Calculated properties

| Crystal | Symmetry | Case | Method | Remark | Specific surface energy [J/m^2] | lab value |
|---|---|---|---|---|---|---|
| (11-20)-oriented In2GaP2As surface | P3m1 | film 8.2 angstroms in thickness | PBEsol | - | 0.59 | - |
| (1 0 0)-oriented tetragonal ZrO2 surface | - | film 10.8 angstroms in thickness | RPBE | doubtful: it includes the strain energy of another functional's geometry | 0.68 | ZrO2 (tetragonal, P42/nmc): mean surface energy 0.9 J/m² (powder, nanostructure, surface enthalpy, nanocrystalline, area from XRD crystallite size, oxide melt solution calorimetry) |
| (11-20)-oriented ordered AlP0.5As0.25Sb0.25 surface | R3m | film 4.1 angstroms in thickness | LDA | doubtful: it includes the strain energy of another functional's geometry | 0.69 | - |
| (1 0 0)-oriented ordered Hf0.25Ti0.75 surface | Imm2 | film 6.0 angstroms in thickness | revPBE | doubtful: it includes the strain energy of another functional's geometry | 1.86 | - |